First-principles data

crystal; space group; system; theory; remark; result
RbHgBiCl6; P312, #149; -; HSE06+BSE; -; "binding energy Eb of the lowest-energy direct exciton 1.438 eV; photon energy of the first optically allowed exciton resonance 2.852 eV; refractive index at λ = 589 nm from the Bethe–Salpeter equation 2.059"
La3LuO6; P3m1; +3.6% uniaxial strain along [0001], other dimensions held; HSE06+BSE; doubtful; "binding energy Eb of the lowest-energy direct exciton 0.577 eV; refractive index at λ = 589 nm from the Bethe–Salpeter equation 2.158"